rev-vdW-DF2 run on Ru(cyclo[C(CHCH3)CHCHCHCHCH]) on the Ru(10-11) surface finished: shortest Ru_ads–Ru_surf distance = 2.33 Å, d_min(C–Ru), adsorbate C to surface Ru = 2.16 Å, r(Ru–C) within the adsorbate = 2.12 Å, d_max(C-C) within the adsorbate = 1.52 Å